First-principles data

Task: estimate the PBE+D3(BJ) result for monoclinic Li2H2OTe (space group Pm).
Answer: Te-site bond distance averaged over the first neighbor shell 1.699 Å

Q: What does GGA-PBE give for GaAlTe3 (space group C2/m)?
A: The Te-site bond distance averaged over the first neighbor shell is 2.769 Å.